DFT results

At the transition-state theory on HSE06-D3(BJ)//r2SCAN+rVV10 level, the reaction SiH4(g) → SiH3* + H* (dissociative adsorption) at the two atoms of one dimer (bare Ge and bare Ge) on clean Ge-terminated Si(001)-(2×1) (surface supercell of 2.36 nm²) (remark: r2SCAN+rVV10 missed its lab check on barriers) shows a log10 of the reaction rate per free site in s⁻¹ from the gas at 1 Torr and 400 °C of 1.5, a log10 of the reaction rate per free site in s⁻¹ from the gas at 1 Torr and 600 °C of 1.9, a log10 of the reaction rate per free site in s⁻¹ from the gas at 1 Torr and 800 °C of 2.3, a log10 of the reaction rate per free site in s⁻¹ from the gas at 1 Torr and 1000 °C of 2.5, a log10 of the rate constant in s⁻¹ from the adsorbed state at 400 °C of 7.6 and a log10 of the rate constant in s⁻¹ from the adsorbed state at 600 °C of 8.6.
At the transition-state theory on r2SCAN+rVV10 level, the etch step (*Si)Si(OH)3 + H2O(g) → *SiH + Si(OH)4(g) (H2O breaking the last Si-Si back bond; once the site has reacted with 2 H2O) on (2×1)-reconstructed Si(100) carrying one H on every dimer atom (cell area 1.18 nm²) (remark: this method missed its lab check on barriers; a higher saddle may lie on the way) shows a log10 of the reaction rate per free site (s⁻¹) from the gas at 1 Torr and 25 °C of -14.9, a log10 of the reaction rate per free site (s⁻¹) from the gas at 1 Torr and 250 °C of -7.7, a log10 of the reaction rate per free site (s⁻¹) from the gas at 1 Torr and 600 °C of -3.8, a log10 of the rate constant (s⁻¹) from the adsorbed state at 25 °C of -11.6, a log10 of the rate constant (s⁻¹) from the adsorbed state at 250 °C of -1.5 and a log10 of the rate constant (s⁻¹) from the adsorbed state at 600 °C of 3.8.
According to transition-state theory on HSE06-D3(BJ)//r2SCAN+rVV10, the reaction O-WCl4* + H2O → O-WCl3(OH)* + HCl (co-reactant's ligand exchange; following O-H* + WCl5 → O-WCl4* + HCl; the grafted W is bonded to one O and one OH of the surface) on OH-terminated α-cristobalite SiO2(101), 4.9 single SiOH/nm² (surface supercell of 1.63 nm²) (remark: r2SCAN+rVV10 missed its lab check on barriers; the products lie above the transition state; the saddle may be that of another motion) has a log10 of the reaction rate per free site in s⁻¹ from the gas at 1 Torr and 400 °C of 4.2, a log10 of the rate constant in s⁻¹ from the adsorbed state at 100 °C of -0.9, a log10 of the rate constant in s⁻¹ from the adsorbed state at 200 °C of 2.1, a log10 of the rate constant in s⁻¹ from the adsorbed state at 300 °C of 4.0 and a log10 of the rate constant in s⁻¹ from the adsorbed state at 400 °C of 5.4.